A (001) slab of NiO6Sr2W (I4/m, No. 87) (top layer a half layer of Sr2O2, then NiWO4) was studied in r²SCAN+U, where its local magnetic moment of the topmost Ni atoms equals 1.64 μ_B.
Within r2SCAN, a (001) slab of Cu2Fe2O5Se2Sr3 (I4/mmm, No. 139) (top layer a half layer of Cu, then Se) is found to have a local magnetic moment of the topmost Fe atoms of 3.58 μ_B.
Within r²SCAN+U, the (001) surface of SrV3O8 (C2/m) (ending in half a plane of Sr over O) is found to have a local magnetic moment of the topmost V atoms of 0.03 μ_B.
Within r²SCAN+U, a (101) slab of BMnO4Sr (Pnma, No. 62) (top layer O (out of SrO3), then B, SrO2 (out of SrO3) and Sr) is found to have a local magnetic moment of the topmost Mn atoms of 3.27 μ_B.
Within r2SCAN, a (110) slab of L21 Fe2MnSi (top layer Fe2MnSi, then Fe2MnSi) is found to have a local magnetic moment of the topmost Mn atoms of 3.41 μ_B and a local magnetic moment of the topmost Fe atoms of 2.49 μ_B.
A (100) slab of SeV2 (C2/m, No. 12) (top layer Se, then V) was studied in r2SCAN, where its local magnetic moment of the topmost V atoms equals 1.58 μ_B.
A (110) slab of LaMoO4 (Cmcm, No. 63) (top layer 2 O, then Mo) was studied in r²SCAN+U, where its local magnetic moment of the topmost Mo atoms equals 0.40 μ_B.
Within r2SCAN, a (101) slab of MnS2 (Pnnm, No. 58) (top layer S, then Mn) is found to have a local magnetic moment of the topmost Mn atoms of 3.57 μ_B.
A (10-11) slab of Ba3Mn2O8 (R-3m, No. 166) (top layer a half layer of Ba, then Ba and O) was studied in r²SCAN+U, where its local magnetic moment of the topmost Mn atoms equals 1.54 μ_B.
The (010) surface of Ba2YbInSe5 (Cmc21) (ending in Se over InSe) was studied in r²SCAN+rVV10, where its local magnetic moment of the topmost Yb atoms equals 0.65 μ_B.
The (001) surface of Ba2FeNi2N2 (Cmce) (ending in half a plane of Fe over Ba) was studied in r2SCAN, where its local magnetic moment of the topmost Fe atoms equals 2.68 μ_B and its local magnetic moment of the topmost Ni atoms equals 0.43 μ_B.
Within r²SCAN+U+rVV10, a (11-1) slab of F12NiSb2 (P-1, No. 2) (top layer 2 F, then 4 F) is found to have a local magnetic moment of the topmost Ni atoms of 1.74 μ_B.
The (100) surface of Ni2TiO4 (Fd-3m) (ending in half a plane of Ni2O4 over Ti) was studied in r²SCAN+U, where its local magnetic moment of the topmost Ni atoms equals 1.54 μ_B.
Within r²SCAN+U, a (10-14) slab of Mn3O7Zn (R-3, No. 148) (top layer a half layer of O, then O, a half layer of Zn, Mn, a half layer of O and Mn) is found to have a local magnetic moment of the topmost Mn atoms of 2.53 μ_B.
Within r²SCAN+rVV10, a (10-1) slab of GdGeKS4 (P2_1, No. 4) (top layer Gd, then S) is found to have a local magnetic moment of the topmost Gd atoms of 6.95 μ_B.
Within r2SCAN, a (10-11) slab of PuS (R-3m, No. 166) (top layer a half layer of S, then Pu) is found to have a local magnetic moment of the topmost Pu atoms of 4.90 μ_B.
Within r²SCAN+U, a (100) slab of dittmarite-type KNiPO4·H2O (top layer O, then H) is found to have a local magnetic moment of the topmost Ni atoms of 1.65 μ_B.
A (101) slab of Ca4FeN4 (Ibca, No. 73) (top layer a half layer of N, then CaN) was studied in r2SCAN, where its local magnetic moment of the topmost Fe atoms equals 1.74 μ_B.
Within r2SCAN, a (100) slab of CePdSb2 (P4/nmm, No. 129) (top layer CePdSb2, then CePdSb2) is found to have a local magnetic moment of the topmost Ce atoms of 1.04 μ_B.
Within r2SCAN, a (110) slab of GaMnRh2 (Fm-3m, No. 225) (top layer GaMnRh2, then GaMnRh2) is found to have a local magnetic moment of the topmost Mn atoms of 4.07 μ_B.
A (100) slab of cubic Laves phase NpOs2 (top layer a half layer of Os, then Np) was studied in r2SCAN, where its local magnetic moment of the topmost Os atoms equals 0.54 μ_B and its local magnetic moment of the topmost Np atoms equals 3.65 μ_B.
Within r²SCAN+rVV10, the (100) surface of USbTe (P4/nmm) (ending in USbTe over USbTe) is found to have a local magnetic moment of the topmost U atoms of 2.67 μ_B.